tetragonal SnZn2SiP4 (I-4) | r²SCAN+SOC | r2SCAN-calculated gap including spin-orbit effects 1.44 eV
rhombohedral Bi2SrO4 (R-3m) | r²SCAN+SOC | r2SCAN-calculated gap including spin-orbit effects 2.56 eV
RbAlO2 (Fd-3m) | r²SCAN+SOC | r2SCAN-calculated gap including spin-orbit effects 4.26 eV
PbAl2GeO6 (C2/c) | r²SCAN+SOC | r2SCAN-calculated gap including spin-orbit effects 3.86 eV
monoclinic Na2CaP2S6·8H2O (C2/c) | r²SCAN+SOC | r2SCAN-calculated gap including spin-orbit effects 3.72 eV
tetragonal Bi4Ni4ZrHf2 (I-42m) | r²SCAN+SOC | r2SCAN-calculated gap including spin-orbit effects 0.59 eV
tetragonal Cs2PoI4 (I4/mmm) | r²SCAN+SOC | r2SCAN-calculated gap including spin-orbit effects 1.88 eV
Hf2ZrSe6 (C2/m) | r²SCAN+SOC | r2SCAN-calculated gap including spin-orbit effects 0.46 eV
BaSrCaSeO6 (F-43m) | r²SCAN+SOC | r2SCAN-calculated gap including spin-orbit effects 3.27 eV
hexagonal ordered Ge0.5Si0.5 (P-6m2) | r²SCAN+SOC | r2SCAN-calculated gap including spin-orbit effects 0.50 eV [measured: Ge0.5Si0.5 (alloy, amorphous): optical gap = 1.43 eV (film, hydrogenated a-Si,Ge:H, about 50 at.% Ge, magnetron sputtered, Tauc plot)]
orthorhombic Cs6H4S (Cmcm) | r²SCAN+SOC | r2SCAN-calculated gap including spin-orbit effects 2.79 eV
monoclinic LaCa2NaSe4 (P2/m) | r²SCAN+SOC | r2SCAN-calculated gap including spin-orbit effects 1.66 eV